Simulation summary

1. SnPt₃S₂Se₆ in P3m1, Sb dopant on a Se site (Sb_Se) (site 6 of 6), 1 in every 24 substituted: r2SCAN+D3(BJ) density of states N(E) averaged over approximately E_F ± 0.4 eV 0.162 states/eV per atom
2. Ta₃MoSe₈ (tantalum molybdenum selenide) in Cm: r2SCAN+D3(BJ) density of states N(E) averaged over approximately E_F ± 0.4 eV 0.532 states/eV per atom
3. Sc₅Si₃ (scandium silicide) in P6₃/mcm: TPSS density of states N(E) averaged over approximately E_F ± 0.4 eV 0.667 states/eV per atom
4. Ca5Si3 in Fmmm, Al substituting for Si (8-fold site), 1 in 12: DFT (PBEsol) (remark: doubtful) density of states N(E) averaged over approximately E_F ± 0.4 eV 0.464 states/eV per atom
5. rock-salt ScN in Fm-3m, O dopant on a N site (O_N), 1 in every 16 substituted: DFT (LDA) density of states N(E) averaged over approximately E_F ± 0.4 eV 0.070 states/eV per atom
6. TaNbCN in P3m1: DFT (PBE) density of states N(E) averaged over approximately E_F ± 0.4 eV 0.379 states/eV per atom
7. ScNi₂Si₂ (scandium nickel silicide) in I4/mmm: WC density of states N(E) averaged over approximately E_F ± 0.4 eV 0.642 states/eV per atom
8. Ta3Zr2NbN3 in Cm: DFT (r2SCAN) density of states N(E) averaged over approximately E_F ± 0.4 eV 0.329 states/eV per atom, mixing enthalpy with respect to P31m TaNbN and P31m TaZrN -12.01 meV per atom
9. hexagonal Ni₃Sn: DFT (PBE) density of states N(E) averaged over approximately E_F ± 0.4 eV 0.759 states/eV per atom
10. AgCuIn₄ intermetallic in Cmme: r2SCAN+SOC density of states N(E) averaged over approximately E_F ± 0.4 eV 0.325 states/eV per atom
11. Li₂Ga₂AlGe (lithium gallium aluminum germanide) in P1, Zn dopant on a Ga site (Zn_Ga) (site 3 of 4), 1 in every 8 substituted: DFT (PBEsol) density of states N(E) averaged over approximately E_F ± 0.4 eV 0.296 states/eV per atom
12. TaW₇N₈ (tantalum tungsten nitride) in Pm, neutral W vacancy (V_W) (site 1 of 7), 32 atoms/cell: DFT (PBEsol) density of states N(E) averaged over approximately E_F ± 0.4 eV 0.380 states/eV per atom
13. Ga₃Al₃N₅P in P3m1, Mg dopant on an Al site (Mg_Al) (site 2 of 3), 1 in every 9 substituted: DFT (r2SCAN) density of states N(E) averaged over approximately E_F ± 0.4 eV 0.034 states/eV per atom
14. CsCl-type MnHg, neutral Mn vacancy (V_Mn), 32 atoms/cell: DFT (r2SCAN) density of states N(E) averaged over approximately E_F ± 0.4 eV 0.475 states/eV per atom, spin polarization near the Fermi level -2.32 %, total magnetic moment per cell 4.312 μ_B, largest single-site spin moment (m_max) 4.295 μ_B
15. B1 SiC, B dopant on a C site (B_C), 1 in every 27 substituted: DFT (PBEsol) density of states N(E) averaged over approximately E_F ± 0.4 eV 0.152 states/eV per atom
16. Si₂CGe in Pmm2, O dopant on a C site (O_C), 1 in every 8 substituted: GFN1-xTB (tight binding) density of states N(E) averaged over approximately E_F ± 0.4 eV 0.154 states/eV per atom
17. Sn₄S₃Se₄Te in P3m1: rev-vdW-DF2 density of states N(E) averaged over approximately E_F ± 0.4 eV 0.189 states/eV per atom
18. Hf₃CoNiSi₃ (hafnium cobalt nickel silicide) in Cmc2₁: DFT (LDA) density of states N(E) averaged over approximately E_F ± 0.4 eV 0.622 states/eV per atom
19. TiCrO₄ (titanium chromium oxide) in Pmn2₁: WC density of states N(E) averaged over approximately E_F ± 0.4 eV 0.181 states/eV per atom, spin polarization near the Fermi level 99.94 %, largest single-site spin moment (m_max) 1.954 μ_B
20. SnSi₃ (tin silicide) in Pmma, neutral Sn interstitial (Snᵢ), 32 atoms/cell: DFT (PBE) density of states N(E) averaged over approximately E_F ± 0.4 eV 0.214 states/eV per atom
21. TaSi4C5 in Imm2, P substituting for Si (site 2 of 2), 12.5% P: r2SCAN+SOC density of states N(E) averaged over approximately E_F ± 0.4 eV 0.208 states/eV per atom
22. CsCl-type SrCd, Zr dopant on a Sr site (Zr_Sr), 12.5% Zr doping: PBEsol+SOC density of states N(E) averaged over approximately E_F ± 0.4 eV 0.742 states/eV per atom
23. LiInTe₂ (lithium indium telluride) in P4/mmm: r2SCAN+D3(BJ)+SOC (remark: doubtful) density of states N(E) averaged over approximately E_F ± 0.4 eV 0.391 states/eV per atom
24. trigonal GeSb₂Te₄: DFT (LDA) density of states N(E) averaged over approximately E_F ± 0.4 eV 0.480 states/eV per atom